Simulation summary

Formula  Symmetry  Functional  Remark  Result
Os3Au deposited on SiO2  -  r2SCAN with HSE06 band edges  a learned potential made the glass; doubtful  p-type barrier height 4.70 eV
P3221 SiO2(10-10) on Fm-3m Li2O(111)  -  r2SCAN+rVV10 with HSE06 band edges  -  band offset VBM(SiO2) − VBM(Li2O) -1.58 eV; band offset CBM(SiO2) − CBM(Li2O) -0.378 eV
1L-SnSb2Te4/1L-BiBrTe  -  r2SCAN+rVV10 with HSE06 band edges  this method failed a lab check: barrier for holes  band offset VBM(BiBrTe) − VBM(SnSb2Te4) -0.922 eV
PbTe (100) (Fm-3m)/ZrO2 (001) (P4_2/nmc) junction  -  r2SCAN+rVV10  -  work of separation W_sep 0.379 J/m²; shortest interatomic distance across the interface 2.75 angstrom; interface dipole potential -0.321 eV
Ag3Sn (100) (Pmmn)/Hf3Te2 (001) (I4/mmm) junction  -  r2SCAN+rVV10  -  work of separation W_sep 0.539 J/m²; shortest interatomic distance across the interface 3.03 angstrom; V_CPD 0.432 eV
YPd3 (111) (Pm-3m)/CaSnF6 (01-12) (R-3)  -  r2SCAN+rVV10 with HSE06 band edges  this method failed a lab check: a barrier's change between two metals on one substrate  n-type barrier height 0.996 eV; p-type barrier height 6.97 eV
ZnS (110) (F-43m)/Sn2S3 (101) (Pnma) junction  -  r2SCAN+rVV10  -  work of separation W_sep 0.222 J/m²; shortest interatomic distance across the interface 2.83 angstrom; interface dipole potential 0.644 eV
interface of InAlN (In fraction 0.25) with GaN, strained to GaN (0001)  -  HSE06+SOC  -  calculated E_g(GaN) 3.22 eV
W on AlP(110)  -  DFT-r2SCAN  -  interface energy E_int 2.00 J/m²
C2/m TaAs2(100) on P-3m1 CaZn2P2(0001)  -  r2SCAN+rVV10 with HSE06 band edges  this method failed a lab check: a barrier's change between two metals on one substrate  n-type barrier height 0.883 eV; p-type barrier height 0.613 eV
ZrS2 (0001) (P-3m1)/BaGeF6 (11-20) (R-3m) junction  -  r2SCAN+rVV10  -  work of separation W_sep 0.211 J/m²; shortest interatomic distance across the interface 2.85 angstrom; interface dipole potential 0.0426 eV
Hf2TiN2  C2/m  DFT-r2SCAN  -  net magnetization 0.00 Bohr magnetons per atom
interface of InP with In0.5Al0.5As0.625P0.375, strained to InP (001)  -  HSE06+SOC  -  band offset CBM(In0.5Al0.5As0.625P0.375) − CBM(InP) 0.380 eV; band offset VBM(InP) − VBM(In0.5Al0.5As0.625P0.375) -0.0862 eV; calculated E_g(InP) 1.38 eV; calculated E_g(In0.5Al0.5As0.625P0.375) 1.68 eV
ScS (100) (Fm-3m)/Mg3Sb2 (10-11) (P-3m1) junction  -  r2SCAN+rVV10  this method failed a lab check: work of separation  work of separation W_sep 0.595 J/m²
InSe (0001) (P-6m2) on BaMg2P2 (0001) (P-3m1)  -  r2SCAN+rVV10 with HSE06 band edges  -  band offset VBM(InSe) − VBM(BaMg2P2) -1.01 eV; band offset CBM(InSe) − CBM(BaMg2P2) -1.67 eV
BiOCl on PbFI  -  r2SCAN+rVV10 with HSE06 band edges  this method failed a lab check: barrier for holes  band offset VBM(PbFI) − VBM(BiOCl) 1.25 eV
PtCoO2 (0001) (R-3m)/V3Ge (100) (Pm-3n) junction  -  r2SCAN+rVV10  -  work of separation W_sep 6.31 J/m²; shortest interatomic distance across the interface 2.49 angstrom; V_CPD 1.07 eV
V on AlGaSb2(001)  -  DFT-r2SCAN  -  interface energy E_int 0.731 J/m²
AlPO4 (10-10) (P3_121)/BiTaO4 (010) (Pnna) junction  -  r2SCAN+rVV10  -  work of separation W_sep 0.157 J/m²; shortest interatomic distance across the interface 2.77 angstrom; interface dipole potential 0.0152 eV
Pt (111) (Fm-3m)/HfSe2 (0001) (P-3m1), coincidence cell 2  -  r2SCAN+rVV10 with HSE06 band edges  this method failed a lab check: a barrier's change between two metals on one substrate  n-type barrier height 0.239 eV; p-type barrier height 0.760 eV
Al (110) (Fm-3m)/CoAl2O4 (110) (Fd-3m)  -  r2SCAN+rVV10 with HSE06 band edges  this method failed a lab check: a barrier's change between two metals on one substrate  n-type barrier height 2.65 eV; p-type barrier height 2.44 eV
AuCu on amorphous Al2O3  -  DFT-r2SCAN  a learned potential made the glass  Φ_m of the separated electrode 4.61 eV; unrelaxed W_sep 0.788 J/m²
Mo (100) (Im-3m)/SrSe (100) (Fm-3m) junction, coincidence cell 2  -  r2SCAN+rVV10  -  shortest interatomic distance across the interface 2.67 angstrom; interface dipole potential 1.64 eV
P42/mnm TiO2(100) on I-42d AgInTe2(001)  -  r2SCAN+rVV10  -  work of separation W_sep 0.323 J/m²; shortest interatomic distance across the interface 2.17 angstrom; interface dipole potential -0.144 eV